DFT results

Task: estimate the HISS result for the U-Ni-Sn compound U2Ni2Sn in #127.
Answer: near-Fermi-level density of states (DOS, window half-width ≈ 0.4 eV) 0.628 states/eV per atom, spin polarisation of the electronic states near the Fermi level 9.95 % and largest atomic spin magnetic moment 1.837 μ_B

Task: estimate the DFT-HSE06 result for zinc on the aluminum site in platinum aluminum silicide Pt5AlSi in #123 (1-in-4 replacement).
Answer: near-Fermi-level density of states (DOS, window half-width ≈ 0.4 eV) 0.357 states/eV per atom